First-principles data

(310) Co₃InC surface (Pm3̄m, No. 221) by r2SCAN => work function Φ 4.51 eV
MnAl3 (Cmcm), (112) surface by r2SCAN => work function Φ 4.33 eV
(031) TaVMo surface (Imma, No. 74) by r2SCAN => work function Φ 3.95 eV
Fe3Cu (Pm-3m), (221) surface by r2SCAN => work function Φ 4.35 eV
Ni2TiIn (Fm-3m), (110) surface, no spin by r2SCAN => work function Φ 4.40 eV
Zr5S2 (C2/c), (110) surface by r2SCAN => work function Φ 3.03 eV
(0001) ZrMn₆GaSn₅ surface (P6̄m2, No. 187) by r2SCAN => work function Φ 4.53 eV
(0001) Ti₃V₂Si₃ surface (P6₃/mcm, No. 193) by r2SCAN => work function Φ 3.68 eV
(210) NbSe₄ surface (P4/mcc, No. 124) by r2SCAN => work function Φ 4.64 eV
(103) Co₂GaAl surface (P4/mmm, No. 123) by r2SCAN => work function Φ 4.48 eV
Mo3Ir (Pm-3n), (310) surface by LDA => work function Φ 4.72 eV
(001) Ti₂Pd₂Cu surface (Cmcm, No. 63) by r2SCAN => work function Φ 4.29 eV
Y4Ni2Zn3 (P2/m), (10-1) surface, no spin by r2SCAN => work function Φ 3.61 eV
(401̄) niobium diarsenide surface (C2/m, No. 12) by r2SCAN => work function Φ 4.98 eV
(010) Ru₂Si surface (Pnma, No. 62) by r2SCAN => work function Φ 4.81 eV
(311) Heusler Co₂FeSn surface (Fm3̄m, No. 225) by r2SCAN => work function Φ 4.20 eV